With DFT (LDA), we obtain for the (110) surface of Ti2FeIr (Fm-3m) (8.5 Å film) a WF of 4.7 eV.